Calculated properties

an O vacancy with added H near the interface of amorphous Hf0.5Zr0.5O2 on amorphous SiO2, 0.3 Å into the amorphous Hf0.5Zr0.5O2 from interface 1 | TASK (remark: one site in one model; a metastable level in HSE06; includes a wider rearrangement of the stack; its depth differs with its charge; the same calculation in HSE06 missed its lab check) | transition level above valence band of amorphous Hf0.5Zr0.5O2 (0/-1) 2.75 eV